r²SCAN+rVV10 run on freestanding (001)-oriented film of θ-phase Al2O3 (C2/m, 6 cation layers thick), indexed on a 11.8 × 2.9 × 5.6 Å cell, 2×1 cell, with 1 × (O replaced by 2 F) on each face per 34 Å² cell (remark: not checked against measurements) finished: surface stress f along the 5.81 Å cell axis (f > 0 for tension) = 4.43 N/m, surface stress in the in-plane direction orthogonal to the 5.81 Å edge of the surface cell (positive values tensile) = -0.95 N/m, absolute shear surface stress along the 5.81 Å lattice vector = 0.07 N/m
PBEsol + defect scattering theory run on AuAl (P21/m), Cl on Al's site, the 2e Al site whose nearest neighbor is Au at 2.61 Å, cell with β = 92° (remark: not checked against measurements) finished: direction-averaged residual resistivity per atomic percent in the dilute limit = 31.1 μΩ cm per at.%
ωB97X-D3(BJ) run on transition state of the gas-phase reaction Hf(CH3O)3Cp + Si(OH)(CH3)(OSiH3)2 → Hf(OSi(CH3)(OSiH3)2)(CH3O)3 + CpH, singlet path; second reactant: a molecular model of a silanol beside a methyl; surface modeled: a low-k organosilicate (remark: another of the model's groups binds in the highest saddle, which may lie too low) finished: magnitude of the imaginary wavenumber = 1253 1/cm, internuclear distance R(Hf–H) of the additional bond between the two reactant fragments = 2.51 Å, MBO of the extra Hf–H bond between the two reactants = 0.12, sum of Hirshfeld atomic charges Σq over the fragment from reactant 1 = 0.06 e
PBE0-D3(BJ)//ωB97X-D3(BJ) run on the gas-phase ion-pair formation e⁻ + YBr2(NH2) → YBr(NH2)⁺ + Br⁻ + e⁻ (remark: not checked against measurements) finished: thermochemical threshold at 0 K = 7.42 eV
transition-state theory on optB88-vdW//r²SCAN+rVV10 run on a-SiO2 (4.1 OH/nm²), reaction [C7H17NO2Si]H* + Hf(NMe2)4 → [C7H17NO2Si]Hf(NMe2)3* + HNMe2 (Hf(NMe2)4 = tetrakis(dimethylamido)hafnium) at a full inhibitor layer of (3-aminopropyl)triethoxysilane (bound by APTES + H* → SiC7H18NO2* + C2H6O; 1.4 per nm²), 1.45 nm² surface unit cell, gas-phase pressure of 10 Pa (remark: not checked against measurements; a higher saddle may lie on the way; one patch of a glass that a learned potential made; the slab has a lower form; with estimated vibrations) finished: log10(r_net / s⁻¹) per site at 150 °C, competing reactions neglected = 3.3, log10(r_net / s⁻¹) per site at 250 °C, competing reactions neglected = 2.2, log10(r_net / s⁻¹) per site at 350 °C, competing reactions neglected = 1.4
one-shot HSE06 on r²SCAN+rVV10 orbitals and geometries run on unsupported (110) nanosheet comprising 12 cationic layers of m-Hf0.5Zr0.5O2 (P21/c), interleaved Hf and Zr atomic planes, adsorbate-free (remark: not checked against measurements; the k-mesh can miss a band edge) finished: EA (bulk band edge, higher-vacuum-level surface) = 1.45 eV, electron affinity measured from the bulk E_C to the lower of the two surface vacuum levels = 1.34 eV
DD-r²SCAN run on 4H-SiC (P63mc), Be on Si's site, in its lowest form at each charge (remark: not checked against measurements) finished: lowest eigenvalue of the elastic dipole tensor in charge state -2, with the Fermi level at the VBM (positive for lattice expansion) = -3.2 eV, middle eigenvalue of the elastic dipole tensor, charge state -2, E_F at the valence band maximum (positive for lattice expansion) = -3.2 eV, elastic dipole tensor, max. principal value (q = -2, E_F at VBM, > 0 for expansion) = 4.9 eV
ωB97M-V//ωB97X-D3(BJ) run on gaseous InCl2(OSiH3), name: dichloro(siloxo)indium (remark: the ion is at best metastable) finished: energy change on structural relaxation of the cation after vertical ionization = -1.00 eV
DFT (r2SCAN) run on substitutional N at the O site in a-InGaZnO with In:Ga:Zn = 1:1:4, O site with original O–Zn bond lengths of 1.99, 2.03, 2.04 and 2.09 Å, E_F at the CBM, referenced to ½N2 and ½O2 (remark: a learned potential made the glass; not checked against measurements, and a related check on crystals missed; a single hole may be bound too weakly; one site in one model) finished: charged-state formation energy (q = 0) = 4.47 eV
r²SCAN+rVV10 run on a free-standing (100) film of 3 cation layers cut from monoclinic (P21/c) HfO2, bare (remark: the same calculation in HSE06 missed its lab check; it may have no barrier to the lower form; only metastable; the k-mesh can miss a band edge) finished: IP (bulk VBM, higher-vacuum-level side) = 8.08 eV, depth of the bulk valence band maximum below the lower of the two surface vacuum levels = 6.95 eV
HSE06//r²SCAN+rVV10 run on reconstructed fluorinated wurtzite ZnO(10-10) surface bearing F, after adsorption of 1.5 HF molecules per nm², 1.34 nm² surface cell (remark: a rebuilt layer, which a real surface needn't reach) finished: VBM of the upper half of the slab vs. vacuum = -8.34 eV, LUMO energy of the top half of the slab with respect to the vacuum level = -5.05 eV
B2GP-PLYP-D3(BJ)//ωB97X-D3(BJ) run on removal of NH2 from gaseous AlCl(NH2)2 to leave AlCl(NH2) (remark: not checked against measurements) finished: dissociation energy at 0 K = 4.54 eV
PBEsol ΔSCF on HSE06 geometries run on amorphous HfO2 with an amorphous La2O3 overlayer, O atom (bonded to 1 Hf at 1.96 Å and 2 La at 2.42 to 2.44 Å; 1.5 Å into the amorphous La2O3 from the interface) in a stack (remark: atoms' shifts narrowly missed their lab check; one small model of the interface) finished: oxygen 1s binding energy minus its average over the interior of the amorphous La2O3 layer = 0.30 eV, initial-state component of the oxygen 1s chemical shift from the mean peak position inside the amorphous La2O3 = 0.14 eV, final-state contribution to the O 1s core-level shift relative to the mean line inside the amorphous La2O3 = 0.16 eV
PW6B95-D3(BJ)//ωB97X-D3(BJ) run on gas-phase abstraction Ti(N(CH3)2)4 + H → Ti(CH3NCH2)(N(CH3)2)3 + H2 (remark: the same calculation in ωB97M-V missed its lab check on activation energies) finished: enthalpy of the doublet transition state relative to the separated reactants at 298 K = -1.6 kJ/mol
DFT (r2SCAN) run on non-crystalline In–Ga–Zn oxide with [In]:[Ga]:[Zn] = 3:2:1, O atom (bonded to 3 In and 1 Ga at 1.95 to 2.39 Å), defect-free, melt-quenched sample 2 (remark: such values missed their lab check; a learned potential made the glass; the sign means little, as η is near 1) finished: C_Q(¹⁷O) = 1.93 MHz, quadrupolar asymmetry = 0.96
optB88-vdW//rev-vdW-DF2 run on SiH2SiH2* → 2 SiH2* on Mo(111) (remark: not checked against measurements) finished: Δ_rE for separately adsorbed species = -1.13 eV